1. Ga3AlN3Sb (Amm2, no. 38): MACE-MPA-0 (machine-learned potential) min. optical phonon freq. at Γ (imag. as negative) 67.15 cm-1
2. VB2 (R-3m, no. 166), +1.6% uniaxial strain along [0001]: HSE06 hybrid DFT min. optical phonon freq. at Γ (imag. as negative) 281.6 cm-1
3. FeCd2Ag (P4/mmm, no. 123), +1% biaxial strain in the (001) plane: MACE-MPA-0 (machine-learned potential) min. optical phonon freq. at Γ (imag. as negative) 67.63 cm-1
4. Sc2HfNbO (P4/mmm): CHGNet 0.3.0 (machine-learned potential) min. optical phonon freq. at Γ (imag. as negative) 56.77 cm-1
5. YInAl2N4 (I-4, no. 82), +4.5% biaxial strain in the (001) plane, other dimensions held: DFT (PBEsol) min. optical phonon freq. at Γ (imag. as negative) 161.0 cm-1
6. ZrAl2Si (I4/mmm, no. 139): DFT (PBEsol) min. optical phonon freq. at Γ (imag. as negative) 117.1 cm-1, ρab (phonon-limited, 300 K) 31.25 μΩ-cm, ρph(300 K) along c 19.96 μΩ-cm, λep 0.589, conduction-electron mean free path at 300 K 5.423 nm
7. Ba2AgAuSb2 (Pc), +1% uniaxial strain along [100]: r2SCAN meta-GGA min. optical phonon freq. at Γ (imag. as negative) 42.23 cm-1
8. Zr2WV3 (R-3m, no. 166): DFT (PBEsol) min. optical phonon freq. at Γ (imag. as negative) 139.1 cm-1, ρab (phonon-limited, 300 K) 61.80 μΩ-cm, ρph(300 K) along c 48.06 μΩ-cm, λep 0.760, conduction-electron mean free path at 300 K 1.655 nm
9. Ti3Mg2 (R-3m, no. 166): MACE-MPA-0 (machine-learned potential) min. optical phonon freq. at Γ (imag. as negative) 117.3 cm-1
10. PbGe5Si2 (Pmm2): PET-OMat-S (machine-learned potential) min. optical phonon freq. at Γ (imag. as negative) 49.47 cm-1
11. Ti2PtS3Se3 (P3m1, no. 156): rVV10 min. optical phonon freq. at Γ (imag. as negative) 24.04 cm-1
12. Al5N2P2As (R3m, no. 160), -3% uniaxial strain along [1-100]: PET-OMat-S (machine-learned potential) min. optical phonon freq. at Γ (imag. as negative) 48.26 cm-1
13. ordered YSc0.5In0.5N2 (P4/mmm, no. 123), -1.5% biaxial strain in the (001) plane: r2SCAN meta-GGA min. optical phonon freq. at Γ (imag. as negative) -202.8 cm-1
14. ordered W0.25Mo0.75Se2 (P-6m2, no. 187), -1.5% uniaxial strain along [11-20]: rVV10 min. optical phonon freq. at Γ (imag. as negative) 15.40 cm-1
15. Ag2O3 (Fdd2, no. 43), -3% biaxial strain in the (100) plane: DFT (PBEsol) min. optical phonon freq. at Γ (imag. as negative) 105.0 cm-1
16. ordered Ga0.75Al0.25As0.25Sb0.75 (Cm, no. 8), on the lattice of Ga3AlPSb3: r2SCAN meta-GGA min. optical phonon freq. at Γ (imag. as negative) 48.79 cm-1